Calculations on Ga2O3 (C2/m) (β-gallia-type structure, axes b < c < a, β = 104°, in tension along [100], other stresses relaxed) with r²SCAN yield a strain perpendicular to both the pulling direction and [010] at 1% axial extension of -0.3 %, a strain perpendicular to both the pulling direction and [010] at 2.5% axial extension of -0.8 %, a strain perpendicular to both the pulling direction and [010] at 5% axial extension of -1.5 %, a strain perpendicular to both the pulling direction and [010] at 7.5% axial extension of -2.1 %, a strain perpendicular to both the pulling direction and [010] at 8.8% axial extension of -2.3 % and a strain perpendicular to both the pulling direction and [010] at 10% axial extension of -2.5 %.

With r²SCAN, we obtain for cubic Ir (No. 225) (tensile axis ∥ [211], all other σij = 0) (remark: past the first instability in r2SCAN) a strain perpendicular to both the pulling direction and [011̄] at 7.5% axial extension of -1.6 %, a strain perpendicular to both the pulling direction and [011̄] at 10% axial extension of -2.2 %, a strain perpendicular to both the pulling direction and [011̄] at 12.5% axial extension of -2.9 %, a strain perpendicular to both the pulling direction and [011̄] at 15% axial extension of -3.7 % and a strain perpendicular to both the pulling direction and [011̄] at 17.5% axial extension of -4.6 %.

Calculations on rhombohedral LiTaO₃ (No. 161) (LiNbO₃-type, uniaxial tension along [101̄1], other stress components relaxed) with r²SCAN (remark: past the first instability in r2SCAN) yield a strain perpendicular to both the pulling direction and [1̄21̄0] at 15% axial extension of -0.6 %, a strain perpendicular to both the pulling direction and [1̄21̄0] at 17.5% axial extension of -0.9 %, a strain perpendicular to both the pulling direction and [1̄21̄0] at 18.9% axial extension of -1.1 %, a strain perpendicular to both the pulling direction and [1̄21̄0] at 20% axial extension of -1.4 %, a strain perpendicular to both the pulling direction and [1̄21̄0] at 21.2% axial extension of -1.7 % and a strain perpendicular to both the pulling direction and [1̄21̄0] at 22.5% axial extension of -2.1 %.

Calculations on an ordered alloy with boron at a site fraction x = 1/8 on the aluminum sublattice of AlN (No. 186) (wurtzite, charge-neutral Al₇BN₈ supercell, space group P3m1, uniaxial tension along [0001], other stress components relaxed) with r²SCAN (remark: past the peak, where the crystal may have given way) yield a strain perpendicular to both the pulling direction and [21̄1̄0] at 9.1% axial extension of -1.4 %.

Calculations on rhombohedral LiNbO₃ (No. 161) (LiNbO₃-type, uniaxial tension along [101̄1], other stress components relaxed) with r²SCAN yield a strain perpendicular to both the pulling direction and [1̄21̄0] at 1% axial extension of -0.4 %, a strain perpendicular to both the pulling direction and [1̄21̄0] at 2.5% axial extension of -1.0 %, a strain perpendicular to both the pulling direction and [1̄21̄0] at 5% axial extension of -1.6 %, a strain perpendicular to both the pulling direction and [1̄21̄0] at 7.5% axial extension of -2.0 %, a strain perpendicular to both the pulling direction and [1̄21̄0] at 8.1% axial extension of -2.0 % and a strain perpendicular to both the pulling direction and [1̄21̄0] at 8.8% axial extension of -1.9 %.

With r²SCAN, we obtain for an ordered alloy with Be on 1 of 16 Si sites in Si (Fd-3m) (neutral Si15Be cell of symmetry F-43m, in tension along [111], other stresses relaxed) an ε_trans along [11̄0] at ε_axial = +15% of -2.6 %, an ε_trans along [11̄0] at ε_axial = +17.5% of -2.8 %, an ε_trans along [11̄0] at ε_axial = +20% of -2.9 %, an ε_trans along [11̄0] at ε_axial = +22.5% of -3.1 % and an ε_trans along [11̄0] at ε_axial = +25% of -3.2 %.

With r²SCAN, we obtain for NiSi (Pnma) (MnP-type structure, axes b < a < c, in tension along [101], other stresses relaxed) (remark: past the peak, where the crystal may have given way) an ε_trans along [010] at ε_axial = +4.1% of -4.6 %.

Calculations on PtAl2 (Fm-3m) (fluorite-type structure, in tension along [100], other stresses relaxed) with r²SCAN (remark: past the first instability in r2SCAN) yield an ε_trans along [010] at ε_axial = +10% of -3.7 %, an ε_trans along [010] at ε_axial = +12.5% of -4.6 %, an ε_trans along [010] at ε_axial = +15% of -5.5 %, an ε_trans along [010] at ε_axial = +17.5% of -6.3 %, an ε_trans along [010] at ε_axial = +20% of -7.0 % and an ε_trans along [010] at ε_axial = +22.5% of -7.7 %.

With r²SCAN, we obtain for orthorhombic TiSi₂ (No. 70) (C54 phase, b < a < c, uniaxial tension along [110], all other stress components relaxed) an ε_trans along [001] at ε_axial = +17.5% of -1.3 %.

With r²SCAN, we obtain for tetragonal MoSi₂ (No. 139) (C11b crystal stretched along [100] under a constant background P = −2 GPa, stress and strain given as increments from the hydrostatic state, all other stress increments relaxed to zero) a strain perpendicular to both the pulling direction and [010] at 1% axial extension of -0.1 %, a strain perpendicular to both the pulling direction and [010] at 2.5% axial extension of -0.3 %, a strain perpendicular to both the pulling direction and [010] at 5% axial extension of -0.6 %, a strain perpendicular to both the pulling direction and [010] at 7.5% axial extension of -0.8 %, a strain perpendicular to both the pulling direction and [010] at 10% axial extension of -1.1 % and a strain perpendicular to both the pulling direction and [010] at 12.5% axial extension of -1.3 %.

With r²SCAN, we obtain for tetragonal WSi₂ (No. 139) (C11b crystal, pulled along [001], hydrostatic confining pressure held at 4 GPa, other stresses relaxed, stress and strain exclude the hydrostatic preload) (remark: past the first instability in r2SCAN) a strain perpendicular to both the pulling direction and [100] at 10% axial extension of -1.7 %, a strain perpendicular to both the pulling direction and [100] at 12.5% axial extension of -2.1 %, a strain perpendicular to both the pulling direction and [100] at 15% axial extension of -2.5 %, a strain perpendicular to both the pulling direction and [100] at 17.5% axial extension of -2.8 %, a strain perpendicular to both the pulling direction and [100] at 20% axial extension of -3.1 % and a strain perpendicular to both the pulling direction and [100] at 22.5% axial extension of -3.5 %.

Calculations on cubic ZrN (No. 225) (tensile axis ∥ [100], all other σij = 0) with r²SCAN (remark: past the first instability in r2SCAN) yield an ε_trans along [010] at ε_axial = +10% of -1.4 %, an ε_trans along [010] at ε_axial = +12.5% of -1.8 % and an ε_trans along [010] at ε_axial = +15% of -2.1 %.

With r²SCAN, we obtain for cubic CoSi₂ (No. 225) (fluorite structure, [100] tension superimposed on a constant hydrostatic tension of 2 GPa, other stress components relaxed, stress and strain relative to the hydrostatic state) (remark: run without spin, though a magnetic state lies lower at the highest stress; past the first instability in r2SCAN) an ε_trans along [010] at ε_axial = +60% of -9.9 %, an ε_trans along [010] at ε_axial = +62.5% of -10.0 % and an ε_trans along [010] at ε_axial = +65% of -10.1 %.

Calculations on GaN (P63mc) (wurtzite structure, in tension along [10-10], other stresses relaxed) with r²SCAN yield a strain perpendicular to both the pulling direction and [1̄21̄0] at 15% axial extension of -2.9 %, a strain perpendicular to both the pulling direction and [1̄21̄0] at 17.5% axial extension of -3.2 %, a strain perpendicular to both the pulling direction and [1̄21̄0] at 20% axial extension of -3.3 % and a strain perpendicular to both the pulling direction and [1̄21̄0] at 22.5% axial extension of -1.0 %.

With r²SCAN, we obtain for cubic W (No. 229) (tensile axis ∥ [111], all other σij = 0) an ε_trans along [11̄0] at ε_axial = +30% of -7.0 %.

Calculations on cubic Cu (No. 225) (relaxed [100] tensile loading at a fixed hydrostatic pressure of 8 GPa, with the pressurized crystal as the stress and strain reference) with r²SCAN (remark: past the first instability in r2SCAN) yield an ε_trans along [010] at ε_axial = +25% of -5.8 %, an ε_trans along [010] at ε_axial = +27.5% of -6.1 %, an ε_trans along [010] at ε_axial = +30% of -6.3 %, an ε_trans along [010] at ε_axial = +32.5% of -6.5 %, an ε_trans along [010] at ε_axial = +35% of -6.7 % and an ε_trans along [010] at ε_axial = +37.5% of -6.8 %.

With r²SCAN, we obtain for cubic RuAl (No. 221) ([100] compression with full transverse and shear relaxation) (remark: the structure may change to another form before the highest stress; past the first instability in r2SCAN) a lateral strain normal to both the load axis and [010] at 19.5% axial compression of 9.2 %, a lateral strain normal to both the load axis and [010] at 20% axial compression of 9.8 %, a lateral strain normal to both the load axis and [010] at 22% axial compression of 11.9 %, a lateral strain normal to both the load axis and [010] at 24% axial compression of 13.9 %, a lateral strain normal to both the load axis and [010] at 26% axial compression of 15.7 % and a lateral strain normal to both the load axis and [010] at 28% axial compression of 17.2 %.

Calculations on trigonal SiO₂ (No. 152) (trigonal α-quartz lattice, stretched along [0001], other strains unconstrained) with r²SCAN (remark: past the peak, where the crystal may have given way; past the first instability in r2SCAN) yield a strain perpendicular to both the pulling direction and [21̄1̄0] at 48.8% axial extension of -11.1 %.

Calculations on hexagonal C (No. 194) (graphitic lattice, stretched along [0001], otherwise stress-free) with r2SCAN+rVV10 yield an ε_trans along [21̄1̄0] at ε_axial = +1% of 0.0 %, an ε_trans along [21̄1̄0] at ε_axial = +2.5% of 0.0 %, an ε_trans along [21̄1̄0] at ε_axial = +5% of 0.0 %, an ε_trans along [21̄1̄0] at ε_axial = +7.5% of 0.0 %, an ε_trans along [21̄1̄0] at ε_axial = +10% of 0.0 % and an ε_trans along [21̄1̄0] at ε_axial = +12.5% of 0.0 %.

With GGA-PBEsol, we obtain for Fe (Im-3m) (in tension along [100], other stresses relaxed) a strain perpendicular to both the pulling direction and [010] at 15% axial extension of -4.9 %, a strain perpendicular to both the pulling direction and [010] at 16.2% axial extension of -5.3 %, a strain perpendicular to both the pulling direction and [010] at 17.5% axial extension of -5.7 %, a strain perpendicular to both the pulling direction and [010] at 18.6% axial extension of -6.0 %, a strain perpendicular to both the pulling direction and [010] at 20% axial extension of -6.5 % and a strain perpendicular to both the pulling direction and [010] at 22.5% axial extension of -7.3 %.

With r²SCAN, we obtain for cubic TiN (No. 225) (tensile axis ∥ [111], all other σij = 0) (remark: past the first instability in r2SCAN) an ε_trans along [11̄0] at ε_axial = +32.5% of -3.7 %, an ε_trans along [11̄0] at ε_axial = +35% of -3.7 %, an ε_trans along [11̄0] at ε_axial = +37.5% of -3.8 %, an ε_trans along [11̄0] at ε_axial = +40% of -3.8 %, an ε_trans along [11̄0] at ε_axial = +42.5% of -4.0 % and an ε_trans along [11̄0] at ε_axial = +45% of -4.1 %.

With r²SCAN, we obtain for cubic Ge (No. 227) (tensile axis [111], superimposed isotropic tension held at 2 GPa, remaining stresses relaxed, with the hydrostatically expanded crystal as the stress and strain reference) a strain perpendicular to both the pulling direction and [11̄0] at 15% axial extension of -0.8 %, a strain perpendicular to both the pulling direction and [11̄0] at 16% axial extension of -0.8 %, a strain perpendicular to both the pulling direction and [11̄0] at 17.5% axial extension of -0.8 % and a strain perpendicular to both the pulling direction and [11̄0] at 20% axial extension of -0.7 %.

Calculations on cubic CoAl (No. 221) (tensile axis ∥ [111], all other σij = 0) with r²SCAN (remark: run without spin, though a magnetic state lies lower at the highest stress) yield an ε_trans along [11̄0] at ε_axial = +1% of -0.2 %, an ε_trans along [11̄0] at ε_axial = +2.5% of -0.4 %, an ε_trans along [11̄0] at ε_axial = +5% of -0.9 %, an ε_trans along [11̄0] at ε_axial = +7.5% of -1.3 %, an ε_trans along [11̄0] at ε_axial = +10% of -1.8 % and an ε_trans along [11̄0] at ε_axial = +12.5% of -2.2 %.

Calculations on NiAl (Pm-3m) (under a constant hydrostatic pressure of 8 GPa, in tension along [100], other stresses relaxed, stress and strain counted from the hydrostatic state) with r²SCAN (remark: past the first instability in r2SCAN) yield an ε_trans along [010] at ε_axial = +55% of -12.0 %, an ε_trans along [010] at ε_axial = +57.5% of -12.1 %, an ε_trans along [010] at ε_axial = +60% of -12.2 %, an ε_trans along [010] at ε_axial = +62.5% of -12.3 %, an ε_trans along [010] at ε_axial = +65% of -12.4 % and an ε_trans along [010] at ε_axial = +67.5% of -12.6 %.